DFT results

the gas-phase dissociative ionization e⁻ + (CH2SiH3)2 → SiH3CH2CH2SiH2⁺ + H + 2 e⁻, parent molecule: 1,4-disilabutane
functional: r²SCAN-D4//ωB97X-D3(BJ)
remark: not checked against measurements
thermochemical threshold at 0 K: 10.09 eV

Ag2Ca in Imma, #74, relaxed using the r2SCAN functional, a the shortest axis and c the longest
functional: PBEsol + Boltzmann transport with a constant mean free path
remark: not checked against measurements
transverse ordinary magnetoresistance Δρ/ρ0 (three-axis mean, B × mean free path = 100 T·nm): 2.6 %
transverse ordinary magnetoresistance Δρ/ρ0 (three-axis mean, B × mean free path = 1000 T·nm): 50 %
longitudinal orbital magnetoresistance Δρ/ρ at Bℓ = 100 T nm, averaged over three axes: 1.6 %
longitudinal orbital magnetoresistance Δρ/ρ at Bℓ = 1000 T nm, averaged over three axes: 23 %

amorphous Si3N4 with 4.3 NH2 and 4.3 NH per nm², tricarbonyl(trimethylenemethane)ruthenium adsorbed on a full inhibitor layer of acetylacetone (enol) (bound by Hacac + NH2* → C5H7O2* + NH3; 3.4 per nm²), less one molecule per cell,, 1.16 nm² cell, gas at 10 Pa
functional: transition-state theory on optB88-vdW//r²SCAN+rVV10
remark: not checked against measurements; one patch of a glass that a learned potential made; the slab has a lower form; with estimated vibrations
log10(equilibrium coverage) of the molecularly adsorbed species at 250 °C, as a fraction of sites and with reactions neglected: -5.8

dissociation of adsorbed CH3C(O)2CHC(CH3)O into adsorbed acetylacetonate and adsorbed O on Ru(10-15), acac: acetylacetonate
functional: optB88-vdW//rev-vdW-DF2
remark: the same calculation in rev-vdW-DF2 missed its lab check
intrinsic activation energy of the surface step, from the adsorbed reactant: 0.50 eV